HSE06 predicts that Mg4RhZn (P4/mmm) has a calculated band gap Eg of 0.00 eV.

HISS gives SrZn2In (F-43m) (on the lattice of SrMg2In) a density of states within about 0.2 eV of the Fermi energy of 0.443 states/eV per atom.

rVV10 gives Hf3PtSe8 (P-3m1) a GH of 23.94 GPa, an aggregate Young's modulus Y (VRH) of 59.37 GPa, a stiffness matrix element C11 of 118.3 GPa, a stiffness matrix element C12 of 28.25 GPa and a stiffness matrix element C13 of 14.58 GPa.

r²SCAN+SOC predicts that TaMo3CN (Cm, #8) has a density of states within about 0.2 eV of the Fermi energy of 0.516 states/eV per atom.